First-principles data

compound, space group, case, theory, remark, direction-averaged hole mass mh (harmonic mean) [m0]
γ-silicon nitride, Fd-3m, at 8 GPa, PBE+D4, doubtful, 0.772
yttrium gallium aluminum nitride (YGa2Al3N6), P3m1, "+3% biaxial strain in the (11-20) plane, other dimensions held", DFT (PBEsol), -, 0.498
pyrochlore La2Hf2O7, Fd-3m, -, DFT (PBEsol), doubtful, 0.758
barium calcium titanium oxide (BaCaTi2O6), Fm-3m, +1.5% biaxial strain in the (111) plane, r2SCAN+SOC, doubtful: the result may have an error that comes from the set-up or the analysis, 1.230
HfTiSi2O8, Immm, -, DFT (PBE), -, 1.932
Li4ZrTiSi2O10, P4mm, -2.4% biaxial strain in the (001) plane, PW91+U, -, 1.623
laffittite (AgHgAsS3), -, -1.5% biaxial strain in the (001) plane, DFT (LDA), doubtful, 0.927
In2B3N5, Fmm2, at 0.5 GPa, SCAN, doubtful, 1.060